KLiIrCl₆ [No. 149] by GGA-PBEsol (remark: doubtful) → lattice constant c 6.858 Å
Pb₂ZrSnO₆ [No. 99] by MACE-MPA-0 (machine-learned potential) → formation energy -2.06 eV/atom
Pt₅NiPdSi₂ [No. 119], -0.5% biaxial strain in the (001) plane by GGA-PBEsol → volume 15.5 Å³/atom
PtZr2S3Se3 [R3] by vdW-DF-cx → volume 22.5 Å³/atom
Sn₂Pb₉Si₅ [No. 160] by BEEF-vdW (remark: doubtful) → density of states within about 0.4 eV of the Fermi level 0.481 states/eV per atom
SiO2 [I-42d], at 6 GPa by rSCAN (remark: doubtful) → hole mass (harmonic mean over directions) 5.012 m_e
Pb₅HgSeTe₅ [No. 156] by PET-OMAD-S (machine-learned potential) → elastic constant C11 16.07 GPa, elastic constant C12 76.60 GPa, elastic constant C13 37.07 GPa, elastic constant C33 55.70 GPa, elastic constant C44 -32.80 GPa
SnGe₂SeTe₂ [No. 8], -1.5% uniaxial strain along [010] by GGA-PBEsol → volume 26.2 Å³/atom
Ca2CuInO3S [P4/nmm], on the lattice of Sr2CuInO3S by r²SCAN → median energy of the optical transitions 6.185 eV
Lu₃PtAu₂ [No. 123] by DFT-LDA → lowest optical phonon at the zone centre (negative if imaginary) 50.96 cm⁻¹
PtPdHgIn [No. 47] by GGA-PBEsol → density of states within about 0.2 eV of the Fermi level 0.440 states/eV per atom, mean Fermi velocity 6.602 10⁵ m/s
AlB3N4 [Amm2] by N12 → volume 7.1 Å³/atom